We ran r2SCAN+rVV10 on Br<sub>2</sub> on H-terminated Si<sub>0.5</sub>Ge<sub>0.5</sub>(100)-(2×1), with one H per dimer atom (coverage 0.82 × 10¹⁴ cm⁻², molecular state) (remark: one random arrangement of the alloy; at best metastable, as a reacted form is lower in r2SCAN+rVV10) and found that its shortest bond from adsorbate Br to surface H is 2.01 angstrom and its largest change in Br–Br bond distance upon adsorption is 0.099 angstrom.